Compound & Space group & Case & Method & Strain energy [meV atom⁻¹] & Mean in-plane normal stress in the tension-positive convention [GPa] \\
\hline
zinc-blende copper(I) chloride & F-43m, #216 & (110)-plane biaxial strain: +0.75% & GFN1-xTB (tight binding) & 0.515 & 0.531 \\